{"compound": "amorphous In2O3", "system": "In atom (bonded to 6 O; 2.89 Å from the defect) at interstitial H (charge -1; as H on metal; nearest metals In at 1.8 Å, In at 2.0 Å, In at 2.9 Å, In at 3.1 Å and In at 3.1 Å)", "method": "r2SCAN meta-GGA", "remark": "such values missed their lab check, which had only other elements; a learned potential made the glass; usually not the lowest form at this charge; includes a lasting rearrangement of the glass; the sign means little, as η is near 1", "¹¹⁵In NQCC (C_Q) [MHz]": 127, "EFG asymmetry parameter η": 0.92}
{"compound": "amorphous In-Zn oxide (In:Zn = 1:3)", "system": "O atom (bonded to 1 In and 3 Zn; 3.20 Å from the defect) at interstitial H (charge -1; as H on metal; nearest metals Zn at 1.6 Å, Zn at 2.4 Å, Zn at 2.4 Å, Zn at 2.7 Å and Zn at 3.2 Å)", "method": "HSE06 on r2SCAN geometries", "remark": "such values missed their lab check; a learned potential made the glass; usually not the lowest form at this charge; includes a lasting rearrangement of the glass", "¹⁷O quadrupole coupling constant (C_Q) [MHz]": -1.52}
{"compound": "oxygen-vacancy–hydrogen complex near the interface of an amorphous Al2O3 film on amorphous InGaZn4O7", "system": "in the amorphous Al2O3, 0.4 Å away from interface 2", "method": "HISS", "remark": "one site in one model; the defect moves or rebonds away from this site; a lower state of another sort isn't counted; an unsure charge correction; a lower structure may be missing; the passivant doesn't stay bonded at the defect; includes a wider rearrangement of the stack; not checked against measurements", "reaction energy of passivation with H2 as the atomic reservoir, EF at midgap of amorphous InGaZn4O7 (negative if exothermic) [eV]": -1.42}
{"compound": "single Ru adatom on Cu(100) with Sn in a quarter of its top layer", "method": "r2SCAN+rVV10", "remark": "a lower site may have been missed; the added element's arrangement is assumed", "distance to the closest Cu atom at the transition state for the easiest surface hop [Å]": 2.31, "Δz from the clean surface's topmost atom, at the saddle point of the hop with the lowest activation energy [Å]": 1.29, "Bader partial charge at the lowest-barrier hop's transition state [e]": -0.11, "absolute Hirshfeld spin moment of the adatom at the saddle point of the easiest hop [Bohr magnetons]": 1.98}
{"compound": "MgO", "system": "N_O–V_O, charge 0, spin 1/2, about C2v symmetry, nucleus: N with 6 Mg at 2.04 to 2.09 Å, part of the defect, 4.74 Å from the atom with the most spin", "method": "HSE06 hybrid DFT", "¹⁴N isotropic hyperfine coupling constant [MHz]": 8.09, "dipolar hyperfine coupling T of ¹⁴N (A∥ = A_iso + 2T) [MHz]": 2.77, "quadrupolar coupling constant CQ for nitrogen-14 [MHz]": 0.85, "EFG asymmetry parameter η": 0.23, "net spin within the atom's Voronoi cell [electrons]": 0.053, "s-projected spin magnetization within the atom's PAW sphere [electrons]": 0.003}
{"compound": "(101) face of α-cristobalite (SiO2) bearing 4.9 single silanols (≡Si–OH) per square nanometre", "system": "reaction O-WF5* + Me2NNH2 → O-WF4(NHNMe2)* + HF (co-reactant's ligand exchange; following O-H* + WF6 → O-WF5* + HF; the grafted W is bonded to one O of the surface), cell area 1.63 nm²", "method": "r2SCAN+rVV10", "remark": "not checked against measurements", "binding energy of the reactant to the surface (negative if bound) [eV]": -1.14, "energy of reaction ΔEr (reactants and products both separated) [eV]": -0.20, "reaction energy from isolated reactants to adsorbed products (before desorption) [eV]": -0.79, "gaseous product desorption energy [eV]": 0.60}
{"compound": "GaAs", "space_group": "F-43m", "system": "Ga on As's site at the Ga core of the Lomer edge dislocation, Burgers vector 1/2⟨110⟩, line along ⟨110⟩, glide plane (001), core structure: 5/7 ring, one defect per 16.0 Å of line", "method": "HSE06 on r2SCAN geometries", "remark": "not checked against measurements; the crystal between the cell's cores is strongly sheared", "thermodynamically stable defect charge state at the core, EF at 47% of the band gap above the VBM [e]": 0.00, "equilibrium charge state q in the bulk for EF = E_VBM + 47% of Eg [e]": -1, "core-site defect level (+2/0) above bulk Ev [eV]": 0.34, "core-site defect level (0/-1) above bulk Ev [eV]": 0.64, "ε(+1/0) − E_VBM in the bulk [eV]": 0.13, "ε(0/-1) − E_VBM in the bulk [eV]": 0.33}
{"compound": "cleavage of SiH3CH3* into SiH2CH3* and H* on NiSi(111) with Ni/Si termination and 1.9 preadsorbed Cp per nm²", "system": "supercell area of 1.54 nm²", "method": "RPBE//rev-vdW-DF2", "remark": "not checked against measurements; an adsorbed state may be short-lived", "reaction energy with each species adsorbed separately [eV]": -1.14}
{"compound": "the aqueous cleavage of the Si-O bond of Si(OH)2F-OSiH3 (a cluster model of SiO2) by F⁻", "system": "no further explicit waters, etchant at 1 mol/L, associative path", "method": "ωB97M-V/SMD//B3LYP-D4", "remark": "this method missed its lab check; the change with temperature is unreliable; with so few waters the barrier may be far off", "activation free energy at 80 °C (largest rise from the reactants or any earlier minimum) [kJ/mol]": 70.4, "log10 of the Eyring rate constant per bond (s⁻¹) at 80 °C and 1 M etchant": 2.5}
{"compound": "MoSi2", "space_group": "I4/mmm", "system": "cleavage through a sheet of Al on Si sites in the (001) plane, C11b structure, 2.44 Al per nm² or 1 per 4 primitive cells of the plane, neutral cell, cut between atomic planes 1.33 Å apart, with Si outermost on both sides, with Al on the relaxed surface after cleaving", "method": "r2SCAN meta-GGA", "workfunction (of the face with Al) [eV]": 4.23}
{"compound": "Pt(MeCp)Me3 adsorbed on Ge(100)-(2×1), with one Cl on each dimer atom", "system": "adsorbed as the whole molecule, 0.78 per square nanometre", "method": "rev-vdW-DF2//r2SCAN+rVV10", "remark": "not checked against measurements", "adsorption energy E_ads (negative = exothermic) [eV]": -0.45}
{"compound": "silicon-rich hydrogenated amorphous silicon nitride (SiN:H) with 13% H (modelled as Si52N56H16)", "system": "reaction Si-Si + H2 → Si-H + H-Si of one molecule with one Si-Si bond, at one 2.37 Å bond picked as typical, with the attacked Si bonded to 1 H, 2 N and 1 Si, and the leaving Si to 2 N and 2 Si at angles of 105°, 115° and 124° to the bond, with the molecule beside it, before it reacts", "method": "r2SCAN+rVV10", "remark": "the glass is a bond-switching model", "partial charge of the attacked silicon from Bader analysis [e]": 2.30, "Bader effective charge of the departing Si atom [e]": 1.73, "Bader charge of the molecule's attacking hydrogen [e]": -0.04, "QTAIM charge of the transferred H atom [e]": -0.08}
{"compound": "MoC", "space_group": "P-6m2", "system": "Fe_C center", "method": "r2SCAN meta-GGA", "net Bader charge of iron [e]": -0.35, "μ(Fe) [Bohr magnetons]": 0, "Ω_rel [Å³]": 9.0, "shortest Fe-C interatomic distance [Å]": 2.07, "shortest Fe-Mo interatomic distance [Å]": 2.22}
{"compound": "a-InZnO (In:Zn = 5:1)", "system": "O atom (neighbours In at 2.14 Å (which has 6 O), In at 2.19 Å (6 O), In at 2.21 Å (6 O), In at 2.24 Å (4 O); 2.81 Å from the defect) at an O vacancy with one H 2.5 Å away (charge 0; as H on metal; the missing O was bonded to 3 In and 1 Zn; the metals nearest to the vacant site are In at 2.0 Å, In at 2.4 Å, In at 2.5 Å, In at 2.5 Å and Zn at 3.7 Å)", "method": "LAK on r2SCAN geometries", "remark": "a learned potential made the glass; it may ionize in a larger cell; this form is never the stable one in HSE06", "s-projected atomic spin population (PAW sphere) [electrons]": 0.007, "p component of the local spin magnetization in the PAW sphere [electrons]": 0.057}
{"compound": "a-InGaO (In:Ga = 1:1)", "system": "Ga atom (neighbours O at 1.81, 1.89 and 1.91 Å; H at 1.61 Å; nearest metal In at 2.97 Å; 1.61 Å from the defect) at an O vacancy holding one H (charge -1; as H on metal; the missing O was bonded to 3 In and 1 Ga; nearest metals Ga at 1.9 Å, In at 2.4 Å, In at 2.6 Å, In at 2.7 Å and In at 3.1 Å)", "method": "r2SCAN meta-GGA", "remark": "not checked against measurements; a learned potential made the glass; it may ionize in a larger cell; metals trap two of the electrons, and in HSE06 such forms are almost never as stable as charge +1; includes a lasting rearrangement of the glass; without the cell's charged background, about 0.2 eV higher per unit of positive charge; with the core hole its sign may differ", "ΔEB(Ga 1s, initial state) with respect to the pristine-film Ga average [eV]": 0.27, "initial-state chemical shift of the Ga 1s XPS binding energy from the same atom's defect-free value [eV]": 0.40}
{"compound": "aqueous HF2⁻ + MoO2(OH)-OMoO2OH (MoO3 cluster model), fourth transition state of Mo-O bond cleavage", "system": "4 further explicit waters, etchant at 1 mol/L, a path on which the metal first binds the new group; at this point: Mo-O breaks", "method": "B3LYP-D4/C-PCM", "Mo–O distance to the leaving group [Å]": 3.156, "imaginary frequency (absolute value) [cm-1]": 74}